According to B3PW91, Cu3TeS3Cl (R3m) (+3% biaxial strain in the (0001) plane) has a calculated Eg^dir of 1.773 eV.

At the PET-MAD-S 1.6 (machine-learned potential) level, GaSbP2 (Ima2) shows an average volume per atom of 22.5 Å^3/atom.